First-principles data

## amorphous 5:1:3 indium-gallium-zinc oxide, O atom (bonded to 1 In, 1 Ga and 2 Zn at 1.90 to 2.24 Å), defect-free, quenched sample 4
HSE06 on r²SCAN geometries results
remark: such values missed their lab check; a learned potential made the glass
NQCC C_Q for ¹⁷O: 2.61 MHz

## isolated neutral Se–Te diatomic system, lowest electronic state found, head-on collision, by centre-of-mass energy
scalar-relativistic PBE0 results
remark: not checked against measurements
apsis of the collision at 1 eV: 1.881 Å
apsis of the collision at 3 eV: 1.815 Å
apsis of the collision at 10 eV: 1.666 Å
apsis of the collision at 30 eV: 1.457 Å
apsis of the collision at 100 eV: 1.172 Å
apsis of the collision at 300 eV: 0.918 Å